{"formula": "ordered Hf0.5Zr0.5O2", "sg": "Pc", "case": "pair made of an O vacancy and a Ta dopant on a Hf site, polar orthorhombic phase, Hf and Zr in alternate (001) planes, charge -1, on the O site with 2 Hf at 2.12 to 2.24 Å and 2 Zr at 2.15 to 2.26 Å", "xc": "r2SCAN meta-GGA", "remark": "the vacancy's electrons may be shared out unevenly", "O Bader charge (one atom, 4.1 Å from the defect center) [e]": -1.32, "O Bader charge (one atom, 4.3 Å from the defect center) [e]": -1.34}
{"formula": "zinc-blende BP", "sg": "F-43m", "case": "Sn on P's site", "xc": "HSE06 hybrid DFT", "remark": "unreliable, as a larger cell changes the relaxation energy greatly; not checked against measurements", "Franck-Condon shift d_FC for capture of an electron by a center of charge 0 [eV]": 0.18}
{"formula": "organosilicate glass (SiCOH) with 25% of its bridges as Si-CH2-Si (Si32C16O48H32 model)", "case": "reaction Si-O + CH3OH → Si-OCH3 + H-O of one molecule with one Si-O bond, at one 1.63 Å bond picked for a low transition state, with the attacked Si bonded to 4 O, and the leaving O to 2 Si at an angle of 134° to the bond", "xc": "r2SCAN+rVV10", "remark": "the glass is a bond-switching model", "ZPE correction to the energy of the unreacted molecule next to the bond (relative to the free gas and bare glass) [eV]": 0.05, "ZPE of the transition state minus that of the free gas and the empty glass [eV]": -0.03, "zero-point vibrational energy correction to the reaction energy (isolated molecule and bare glass as reactants) [eV]": 0.05}
{"formula": "Cu-decorated Σ9 (114)[1-10] symmetric tilt grain boundary in fcc Ir", "case": "substituting for Ir, 0.8 solute atoms per nm²", "xc": "r2SCAN meta-GGA", "remark": "a lower structure may exist", "nearest-neighbor Cu-Ir distance (shortest) [angstrom]": 2.55, "copper solute charge by Bader partitioning [e]": 0.36, "expansion normal to the boundary relative to the clean boundary [angstrom]": -0.02}
{"formula": "amorphous InGaZnO4 (cooled at 270 K/ps)", "case": "Ga atom (neighbours O at 1.87, 1.87 and 1.87 Å; H at 1.53 Å; nearest metal Zn at 3.02 Å; 1.53 Å from the defect) at an O vacancy with one H 4.6 Å away (charge +1; as H on metal; the missing O was bonded to 1 In and 3 Zn; the metals nearest to the vacant site are Zn at 1.9 Å, Zn at 2.3 Å, In at 2.6 Å, Zn at 2.9 Å and Ga at 3.2 Å)", "xc": "r2SCAN meta-GGA", "remark": "not checked against measurements; a learned potential made the glass; includes a lasting rearrangement of the glass; without the cell's charged background, about 0.2 eV higher per unit of positive charge; with the core hole its sign may differ", "initial-state Ga 1s core-level shift (CLS) from the mean Ga binding energy in the defect-free film [eV]": -0.63, "initial-state ΔBE(Ga 1s) vs. the same atom without the defect [eV]": -1.00}
{"formula": "an O vacancy near the interface of orthorhombic Hf0.5Zr0.5O2(100) on amorphous Al2O3", "case": "3.4 Å into the amorphous Al2O3 from interface 1, at a site bonded to 3 Al, Fermi level at the VBM of orthorhombic Hf0.5Zr0.5O2, against O2 molecules", "xc": "r2SCAN meta-GGA", "remark": "one site in one model; the defect moves or rebonds away from this site; a lower structure may be missing; not checked against measurements", "formation energy (q = +2) [eV]": -1.59}
{"formula": "aqueous complexation reaction Fe(CH2N5)(H2O)5⁺ + CH2N5⁻ = Fe(CH2N5)2(H2O)4⁰ + H2O", "case": "ligand, in any protonation state: 5-aminotetrazolate", "xc": "ωB97M-V/C-PCM//B3LYP-D4 with no outer waters", "remark": "the same calculation in ωB97M-V/SMD missed its lab check", "log10 of the complex formation constant at 25 °C": 6.3}
{"formula": "otherwise hydrogen-covered silicon (111) face", "case": "band of the Si-Cl stretch of Cl bonded to Si (2 modes per cell) at the reacting site after the step SiH2Cl2(g) → SiH2Cl* + Cl* (at two neighbouring top atoms (bare Si and bare Si)), 1.2 nm² cell", "xc": "rev-vdW-DF2", "remark": "the product may have lower forms", "intensity-weighted band center in the harmonic approximation [cm^-1]": 515}
{"formula": "quartz (SiO2)", "sg": "P3221", "case": "pair made of a S dopant on an O site and an Al dopant on a Si site, charge +2, C1 symmetry, atom: the defect's Al, with 4 O and 1 Si as neighbours", "xc": "RPBE at r2SCAN's lattice", "ω_E (stiffest axis, all other atoms clamped) [cm^-1]": 629}
{"formula": "ordered Ga0.875Al0.125As", "sg": "F-43m", "case": "Si dopant on an Al site, an ordered alloy", "xc": "HSE06 hybrid DFT", "remark": "this method missed its lab check", "q_max (stable charge states) [e]": 1, "q_min (lowest stable charge state) [e]": 0.00}
{"formula": "fluorite CaF2", "case": "Y dopant on a Ca site, net spin 0 μB at charge +1 and 1 μB at charge 0", "xc": "HISS", "remark": "one charge is never the lowest (negative U); such values missed their lab check", "Franck-Condon photoionization energy for electron release from charge 0 [eV]": 2.55, "vertical emission energy for radiative hole capture at charge state 0 [eV]": 8.05}
{"formula": "MgZnO2 (Pmc21) with Sb on 3.12% of the Mg sites (6.6×10²⁰ cm⁻³)", "case": "ordered alloy, periodic array of neutral dopants, at the undoped r2SCAN lattice, no spin-orbit coupling", "xc": "r2SCAN meta-GGA", "remark": "the same calculation in HSE06 missed its lab check", "ΔE_BM (pristine host, rigid-band model, equal electron density) [eV]": 0.760, "optical effective mass of the undoped host in the rigid-band approximation at the same electron concentration [m_e]": 0.439, "unscreened plasmon energy of the undoped host at matched electron density in the rigid-band approximation (RBA) [eV]": 1.44}